PBEsol predicts that F at the Σ17 (530)[001] symmetric tilt grain boundary in bcc Mo (1.15 solute atoms per nm²) (remark: the same calculation in r2SCAN missed its lab check) has a minimum segregation energy over all sites, relative to the most stable bulk Mo site (negative if bound) of -2.21 eV.